We ran r²SCAN on CuVO2 (R-3m, no. 166) (remark: the magnetic order is undecided) and found that its largest atomic moment is 1.44 μB and its magnetisation is 0.00 T.
We ran HSE06+D3 on MnTiTe2 (P2_1/c, no. 14) and found that its theoretical band gap is 0.87 eV.
When CaYMn2O6 (Pmc2_1, no. 26) is calculated with r²SCAN, the lead of the best altermagnetic order over the best other is -21.7 meV per magnetic atom.
When Ca4VO5 (R-3m) is calculated with r²SCAN, the formation energy is -3.00 eV/atom.